Computed values

Formula	Symmetry	Method	Result
BaPd2As2	I4/mmm	r2SCAN	mean onsite force constant of the barium atoms 79 N/m; mean onsite force constant of the palladium atoms 84 N/m; mean onsite force constant of the arsenic atoms 103 N/m
AsCaCrO5	C2/c, monoclinic	r²SCAN+U	mean onsite force constant of the calcium atoms 120 N/m; mean onsite force constant of the chromium atoms 354 N/m; mean onsite force constant of the arsenic atoms 774 N/m; mean onsite force constant of the oxygen atoms 258 N/m
AlLaO3	Cmcm, orthorhombic	r2SCAN	mean onsite force constant of the lanthanum atoms 185 N/m; mean onsite force constant of the aluminum atoms 476 N/m; mean onsite force constant of the oxygen atoms 226 N/m
BaCuO6Te2	C2/c, monoclinic	r2SCAN	mean onsite force constant of the barium atoms 77 N/m; mean onsite force constant of the copper atoms 232 N/m; mean onsite force constant of the tellurium atoms 511 N/m; mean onsite force constant of the oxygen atoms 205 N/m
BaO3Pd2	I41/amd, tetragonal	r2SCAN	mean onsite force constant of the barium atoms 63 N/m; mean onsite force constant of the palladium atoms 356 N/m; mean onsite force constant of the oxygen atoms 206 N/m
yellow-phase CsI3Sn	Pnma, orthorhombic	r²SCAN+rVV10	mean onsite force constant of the cesium atoms 24 N/m; mean onsite force constant of the tin atoms 51 N/m; mean onsite force constant of the iodine atoms 34 N/m
ordered Cd0.5Zn0.5S	Pna21, orthorhombic	r2SCAN	mean onsite force constant of the cadmium atoms 97 N/m; mean onsite force constant of the zinc atoms 107 N/m; mean onsite force constant of the sulfur atoms 139 N/m
LaNiSi2	Cmcm, orthorhombic	r2SCAN	mean onsite force constant of the lanthanum atoms 138 N/m; mean onsite force constant of the nickel atoms 135 N/m; mean onsite force constant of the silicon atoms 122 N/m
AgBaSe3Y	Cmcm, orthorhombic	r²SCAN+rVV10	mean onsite force constant of the silver atoms 70 N/m; mean onsite force constant of the barium atoms 59 N/m; mean onsite force constant of the yttrium atoms 101 N/m; mean onsite force constant of the selenium atoms 93 N/m
CaO11Ta4	P6322, hexagonal	r2SCAN	mean onsite force constant of the calcium atoms 87 N/m; mean onsite force constant of the tantalum atoms 498 N/m; mean onsite force constant of the oxygen atoms 244 N/m
Cu3PS2Se2	Pmn21, orthorhombic	r2SCAN	mean onsite force constant of the copper atoms 68 N/m; mean onsite force constant of the phosphorus atoms 233 N/m; mean onsite force constant of the selenium atoms 142 N/m; mean onsite force constant of the sulfur atoms 152 N/m
ordered MgSe0.75S0.25	Pmn21, orthorhombic	r²SCAN+rVV10	mean onsite force constant of the magnesium atoms 102 N/m; mean onsite force constant of the selenium atoms 114 N/m; mean onsite force constant of the sulfur atoms 124 N/m
beta-MgCl2	P-3m1	r²SCAN+rVV10	mean onsite force constant of the magnesium atoms 99 N/m; mean onsite force constant of the chlorine atoms 81 N/m
Ba3NaS6Ta	R-3c, rhombohedral	r²SCAN+rVV10	mean onsite force constant of the sodium atoms 37 N/m; mean onsite force constant of the barium atoms 75 N/m; mean onsite force constant of the tantalum atoms 178 N/m; mean onsite force constant of the sulfur atoms 99 N/m
Ba3O9Ru2	R-3c, rhombohedral	r2SCAN	mean onsite force constant of the barium atoms 74 N/m; mean onsite force constant of the ruthenium atoms 572 N/m; mean onsite force constant of the oxygen atoms 160 N/m
MgGeF4	C2	r²SCAN+rVV10	mean onsite force constant of the magnesium atoms 201 N/m; mean onsite force constant of the germanium atoms 221 N/m; mean onsite force constant of the fluorine atoms 121 N/m
Bi2Li8O10Pd	C2/m, monoclinic	r2SCAN	mean onsite force constant of the lithium atoms 52 N/m; mean onsite force constant of the bismuth atoms 501 N/m; mean onsite force constant of the palladium atoms 384 N/m; mean onsite force constant of the oxygen atoms 169 N/m
Ba3Sr2Si2N6	C2/c	r2SCAN	mean onsite force constant of the barium atoms 89 N/m; mean onsite force constant of the strontium atoms 125 N/m; mean onsite force constant of the silicon atoms 469 N/m; mean onsite force constant of the nitrogen atoms 209 N/m
F6FeLiRb2	Fm-3m, cubic	r²SCAN+U	mean onsite force constant of the rubidium atoms 61 N/m; mean onsite force constant of the lithium atoms 26 N/m; mean onsite force constant of the iron atoms 327 N/m; mean onsite force constant of the fluorine atoms 92 N/m
ZnBeSe2	P-4m2	r2SCAN	mean onsite force constant of the zinc atoms 114 N/m; mean onsite force constant of the beryllium atoms 104 N/m; mean onsite force constant of the selenium atoms 154 N/m
Ac3Cs3Se8Th	R-3m, rhombohedral	r²SCAN+rVV10	mean onsite force constant of the cesium atoms 27 N/m; mean onsite force constant of the actinium atoms 114 N/m; mean onsite force constant of the thorium atoms 166 N/m; mean onsite force constant of the selenium atoms 73 N/m
C8H12FeK2N12	R-3	r²SCAN+rVV10	mean onsite force constant of the potassium atoms 37 N/m; mean onsite force constant of the iron atoms 586 N/m; mean onsite force constant of the carbon atoms 774 N/m; mean onsite force constant of the nitrogen atoms 743 N/m; mean onsite force constant of the hydrogen atoms 269 N/m
CaTe4Y2	Imma, orthorhombic	r²SCAN+rVV10	mean onsite force constant of the calcium atoms 66 N/m; mean onsite force constant of the yttrium atoms 101 N/m; mean onsite force constant of the tellurium atoms 82 N/m
N2O3Zr3	Cmc21, orthorhombic	r2SCAN	mean onsite force constant of the zirconium atoms 340 N/m; mean onsite force constant of the oxygen atoms 198 N/m; mean onsite force constant of the nitrogen atoms 249 N/m
BaF6Sn	R-3, rhombohedral	r2SCAN	mean onsite force constant of the barium atoms 80 N/m; mean onsite force constant of the tin atoms 577 N/m; mean onsite force constant of the fluorine atoms 126 N/m
NaAgF4	I4/mcm	r2SCAN	mean onsite force constant of the sodium atoms 44 N/m; mean onsite force constant of the silver atoms 491 N/m; mean onsite force constant of the fluorine atoms 127 N/m
Ba2SeF2	I4/mmm	r²SCAN+rVV10	mean onsite force constant of the barium atoms 99 N/m; mean onsite force constant of the selenium atoms 52 N/m; mean onsite force constant of the fluorine atoms 67 N/m
CuO7P2Sr	P21/c, monoclinic	r2SCAN	mean onsite force constant of the strontium atoms 102 N/m; mean onsite force constant of the copper atoms 201 N/m; mean onsite force constant of the phosphorus atoms 1003 N/m; mean onsite force constant of the oxygen atoms 356 N/m
BiAsTeSe2	R3m	r²SCAN+rVV10	mean onsite force constant of the bismuth atoms 91 N/m; mean onsite force constant of the arsenic atoms 69 N/m; mean onsite force constant of the tellurium atoms 82 N/m; mean onsite force constant of the selenium atoms 73 N/m
O12S3V2	C2/c, monoclinic	r²SCAN+U	mean onsite force constant of the vanadium atoms 302 N/m; mean onsite force constant of the sulfur atoms 1213 N/m; mean onsite force constant of the oxygen atoms 378 N/m
Ho2O2Se	P-3m1	r2SCAN	mean onsite force constant of the holmium atoms 217 N/m; mean onsite force constant of the oxygen atoms 171 N/m; mean onsite force constant of the selenium atoms 121 N/m
GeNb	P213, cubic	r2SCAN	mean onsite force constant of the niobium atoms 195 N/m; mean onsite force constant of the germanium atoms 146 N/m